- Ga2 Sr2 Zn1(010) slab [C2/m, no. 12], thickness t = 9.4 Å: HSE12 (remark: doubtful: it includes the strain energy of another functional's geometry) surface energy 0.74 J/m²
- Cd2Hg2ZnSe2S3 [Cm]: MACE-MPA-0 (machine-learned potential) volume 26.7 Å³ per atom
- AsNbO4 [P-1]: HSE06+D3 lattice constant a 5.099 Å, lattice constant b 5.096 Å, lattice constant c 6.948 Å, density 4.626 g/cm³, mean distance to the nearest neighbour 1.811 Å, mean spacing of the layers 6.550 Å
- Ba2 Pt1 Si1(010) slab [Amm2, no. 38], thickness t = 10.1 Å: PET-OMat-S (machine-learned potential) surface energy 0.46 J/m²
- Ba4 Ga1 O1(110) slab [Pmn2$_1$, no. 31], thickness t = 12.4 Å: DFT-PBEsol calculated band gap 0.00 eV
- As1 Nb3 P3 Ta1 [Cm, no. 8]: DFT-r2SCAN density of states within about 0.4 eV of the Fermi level 0.213 states/eV per atom
- Cd1 Hg1 S1 Se1 [P3m1, no. 156]: DFT-PBEsol energy of formation -0.38 eV per atom
- Ag4 Al3 [I4mm, no. 107]: HSEsol density of states within about 0.4 eV of the Fermi level 0.280 states/eV per atom
- B1 F1 S1 [Amm2, no. 38]: r2SCAN0 calculated widest gap near the Fermi level 4.622 eV, calculated gap between filled and empty levels 4.622 eV
- CrPd6In [Pmmm]: DFT-HSE06 density of states within about 0.4 eV of the Fermi level 0.530 states/eV per atom, largest spin moment on one atom 3.531 μB
- La2YNi2B2N3 [I4/mmm], (100) surface, 3.6 Å film: DFT-PBEsol surface energy 1.56 J/m²
- rhombohedral BaTiO$_3$ [R3m, no. 160], cadmium replacing titanium, sublattice concentration 1/7: DFT-r2SCAN lattice constant a 5.744 Å, lattice constant c 7.056 Å, mean distance from the doped site to its 3 nearest neighbours 2.238 Å, change in volume per atom 3.430 %
- Bi3 S2 Sb1 Te4 [Pm, no. 6], nanosheet, layer number N = 1: rVV10 (remark: doubtful) ionization potential 5.31 eV
- Mg1 Nb2 Rh3(110) slab [P4/mmm, no. 123], thickness t = 6.2 Å: DFT-PBEsol work function 4.54 eV
- Au1 Ca1 Sb1 [P6$_3$mc, no. 186]: DFT-PBEsol lattice constant a 4.652 Å, lattice constant c 7.586 Å, density 8.383 g/cm³, mean distance to the nearest neighbour 2.865 Å, shortest distance between two atoms 2.771 Å
- Hg2InSe [C2/m], (010) surface, 10.2 Å film: DFT-r2SCAN electron affinity 4.37 eV
- Nb5 Pd2 [I4/mmm, no. 139]: DFT-HSE06 density of states within about 0.4 eV of the Fermi level 0.705 states/eV per atom
- Na4CoO4 [P-1], N substituting for O (site 4 of 4), 1 in 16: RS-DDH (remark: not the ground state) calculated widest gap near the Fermi level 3.415 eV, calculated gap between filled and empty levels 3.415 eV, net spin moment of the cell 19 μB, largest spin moment on one atom 3.207 μB
- Cs1 F3 Sr1 [P4/mbm, no. 127], neutral cesium on the strontium site, 40-atom supercell: DFT-r2SCAN mean outward shift of the defect site's first shell of neighbours 0.185 Å, largest shift of a host atom 1.016 Å
- Cd6 S1 Se5 [P31m, no. 157]: DFT-r2SCAN elastic constant C44 13.07 GPa, Poisson's ratio (Hill average) 0.370, longitudinal speed of sound in a polycrystal 3.695 km/s, transverse speed of sound in a polycrystal 1.679 km/s, elastic Debye temperature 184.9 K
- Cu2InAlTe4 [I-42m], (100) surface, 15.2 Å film: optPBE-vdW (remark: doubtful: it includes the strain energy of another functional's geometry) surface energy 0.53 J/m²
- Cs3Rb2CuSb2 [R-3m], (10-10) surface, 9.0 Å film: DFT-HSE06 mean distance to the nearest neighbour 3.266 Å, distance between the film's outermost nuclei 11.49 Å, shortest distance between two atoms 2.525 Å
- Co3 Mo1 Ni4(100) slab [I4/mmm, no. 139], thickness t = 5.2 Å: HISS (remark: doubtful: it includes the strain energy of another functional's geometry) surface energy 1.49 J/m²
- Cr7 Nb6(10-11) slab [R-3m, no. 166], thickness t = 12.5 Å: DFT-r2SCAN surface energy 3.05 J/m²
- Mo1 Zn2 Zr3 [Cmmm, no. 65]: AM05 energy of formation -0.19 eV per atom
- Cu6 Ni1 Pt5(001) slab [Immm, no. 71], thickness t = 5.7 Å: PBEsol+SOC net moment 0.07 μB per atom
- β-GaS [P6$_3$/mmc, no. 194], zinc replacing sulfur, 25% Zn doping: DFT-HSE06 calculated gap between filled and empty levels 0.000 eV
- Al1 Au1 La1 [Imm2, no. 44], neutral lanthanum-site vacancy (12-fold site), 24-atom supercell: TASK density of states within about 0.4 eV of the Fermi level 0.480 states/eV per atom
- GaBAs2 [I-42d], neutral As vacancy, 64-atom cell, from the pure elements: DFT-HSE06 (remark: doubtful: it includes the strain energy of another functional's geometry) defect formation energy 4.06 eV
- Br2 S2 Zr1 [P-1, no. 2], nanosheet, 4-layer slab: DFT (LDA) (remark: doubtful: the cell may not be fully relaxed) calculated band gap 1.26 eV
- Sc3TiN4 [Cmmm], C substituting for N (next to 5 Sc and 1 Ti), 1 in 16: r2SCAN+D3(BJ) density of states within about 0.4 eV of the Fermi level 0.159 states/eV per atom
- Ag1 Ca2 Se4 Y1 [P2/m, no. 10]: DFT-r2SCAN volume 25.2 Å³ per atom